According to HSE06, Fe3Pt4Cu (P4/mmm, #123) has a DOS near EF (about ±0.2 eV) of 0.419 states/eV per atom, an electron spin polarization in an energy window around EF of -46.05 % and a max. atomic spin moment ms of 3.538 μ_B.
According to PET-OMat-S (machine-learned potential), Ir2PdSi2 (P4/mbm, #127) has a bulk elastic modulus of 238 GPa.